Computed values

Ta$_{10}$Ge$_{7}$ (10$\bar{1}$0) surface in P$\bar{3}$1m, d$_{slab}$ = 13.4 Å / optB88-vdW / D(E) averaged from about 0.2 eV below to about 0.2 eV above E$_{F}$ 0.598 states/eV per atom